{"formula": "PdAuSn", "sg": "I4mm", "case": "(110) surface, 15.0 Å film", "xc": "HSE06", "calculated VBM–CBM gap [eV]": 0.0}